DFT results

* amorphous In-Ga-Zn oxide (In:Ga:Zn = 1:4:1), O atom (bonded to 2 In and 1 Ga at 1.84 to 2.33 Å), defect-free, quenched sample 5: r2SCAN meta-GGA (remark: such values missed their lab check; a learned potential made the glass) quadrupole coupling C_Q of ¹⁷O 4.68 MHz, field-gradient asymmetry η 0.68
* amorphous mixed oxide of indium, gallium and zinc in the atomic proportions 3:2:1, In atom (bonded to 6 O at 2.10 to 2.43 Å), pristine structure from quench run 7: HSE06 on r2SCAN geometries (remark: such values missed their lab check, which had only other elements; a learned potential made the glass) quadrupole coupling C_Q of ¹¹⁵In 308 MHz
* hydroxylated monoclinic ZrO2(-111), with 4.5 bridging OH per nm², reaction O-H* + HfCp(NMe2)3 → O-Hf(C5H5)(NMe2)2* + HNMe2 (first ligand exchange), 1.33 nm² cell: r2SCAN+rVV10 (remark: this method missed its lab check on barriers) activation barrier (from the adsorbed state) 0.37 eV, transition-state energy (relative to the separated reactants) -1.21 eV, reverse barrier (from the adsorbed products) 1.24 eV, overall barrier (largest rise from any state to a later one, desorption included) 0.37 eV
* wurtzite CdS [P6_3mc, hexagonal], Pd interstitial, dopant-favourable growth limit, μ_Pd − μ_Pd(elemental) = -0.16 eV: r2SCAN+rVV10 with HSE06 band edges (remark: a lower state may be missing; not checked against measurements) formation energy with Fermi level at valence band top (charge +2) 0.32 eV, formation energy with Fermi level at valence band top (charge +1) 0.60 eV, formation energy with Fermi level at valence band top (charge 0) 1.42 eV, formation energy with Fermi level in mid gap 1.42 eV